Simulation summary

With HSE06 (relaxed in HSE06), we obtain for (O2)_i in amorphous In–Ga–Zn–O (In:Ga:Zn = 4:1:1) (site-averaged next to voids, Fermi level at Ec, reference state: gaseous O2) (remark: a learned potential made the glass; not checked against measurements, and a related check on crystals missed; without dispersion) a defect formation energy, q = 0 of 1.08 eV, a defect formation energy, q = -1 of 0.49 eV and a defect formation energy, q = -2 of 0.11 eV.
With optB88-vdW//rev-vdW-DF2, we obtain for Ti(HCl)CpN adsorbed on N/Ti-terminated TiN(100) (remark: the same calculation in rev-vdW-DF2 missed its lab check; some starts fell apart, so it may be short-lived) a formation energy w.r.t. Ti(s) + CH4(g) + HCl(g) + NH3(g) + H2(g) of 7.15 eV.
Calculations on Cl_O in amorphous In-Ga-Zn-O (In:Ga:Zn = 3:1:1) (on O site, pre-defect bond distances 2.07 Å to Zn and 2.12/2.16/2.22 Å to In, EC − EF = 0, w.r.t. ½Cl2 and ½O2) with HISS (remark: a learned potential made the glass; not checked against measurements; one site in one model) yield a defect formation energy, q = +1 of 2.62 eV.
Calculations on Mo(NH)Cl2 adsorbed on Mo/N-terminated β-Mo2N(001) with optB88-vdW//rev-vdW-DF2 (remark: the same calculation in rev-vdW-DF2 missed its lab check) yield a formation energy w.r.t. Mo(s) + HCl(g) + NH3(g) + H2(g) of -3.55 eV.